Calculated properties

Within DFT (r2SCAN), a BaMg4Zn(100) slab (space group Pmma) (terminated by Mg over BaMgZn) is found to have a workfunction of 3.13 eV.